| crystal | space group | theory | remark | E_form [eV atom⁻¹] |
|---|---|---|---|---|
| Hg2Zn3S5 | R3m | TM | doubtful: it includes the strain energy of another functional's geometry | -0.48 |